{"formula": "rhombohedral HfSnNO", "sg": "R3m, No. 160", "xc": "GGA-PBE", "E_form [eV per atom]": -1.60}
{"formula": "TiN", "sg": "Fm-3m", "case": "on the lattice of TiC", "experimental value": "unstrained TiN (Fm-3m): bulk modulus = 277 GPa", "xc": "MACE-MPA-0 (machine-learned potential)", "B_0 [GPa]": 202}
{"formula": "monoclinic MgHg3Ti2Se8", "sg": "C2, No. 5", "xc": "PET-OMAD-S+D3(BJ) (machine-learned potential)", "E_form [eV per atom]": -0.54}
{"formula": "TaReS2Se2", "sg": "P-6m2", "xc": "PBE+D3(BJ)", "magnetic moment per atom [μB/atom]": 0.05}
{"formula": "CrS2", "sg": "Fd-3m", "case": "+3% biaxial strain in the (001) plane, other dimensions held", "xc": "GGA-PBEsol", "magnetic moment per atom [μB/atom]": 0.68}
{"formula": "InGaZnO4", "sg": "R3m", "case": "+2.4% biaxial strain in the (0001) plane", "xc": "GGA-PBEsol", "lowest optical phonon frequency at Γ (imaginary shown as negative) [cm⁻¹]": 88.40}
{"formula": "SiGe", "sg": "P-3m1", "xc": "GGA-PBEsol", "B_0 [GPa]": 82}
{"formula": "monoclinic Mo4S7Se", "sg": "Pm, No. 6", "case": "ε_biax = -4.5% in the (001) plane, all other strains zero", "xc": "PBE+D3(BJ)", "calculated band gap [eV]": 0.78}
{"formula": "FePtNi6", "sg": "P4/mmm", "xc": "LAK", "near-Fermi-level density of states (DOS, window half-width ≈ 0.2 eV) [states/eV per atom]": 0.875, "electron spin polarization in an energy window around E_F [%]": -66.05, "maximum spin magnetic moment on a single atom [Bohr magnetons]": 3.165}
{"formula": "hexagonal Mg10CdPb", "sg": "P-62m, No. 189", "xc": "GGA-PBEsol", "E_form [eV per atom]": -0.04}
{"formula": "orthorhombic Ag2NiGeO4", "sg": "Pmm2, No. 25", "case": "biaxially strained by +2% in the (001) plane", "xc": "GGA-PBEsol", "longest O bond length in the first coordination shell [Å]": 1.999, "(001) out-of-plane strain [%]": -2.834}
{"formula": "trigonal NbWTa2S3Te3Se2", "sg": "P3m1, No. 156", "case": "ε_biax = -3% in the (0001) plane, all other strains zero", "xc": "r2SCAN meta-GGA", "remark": "doubtful: it includes the strain energy of another functional's geometry", "elastic strain energy [meV/atom]": 18.32}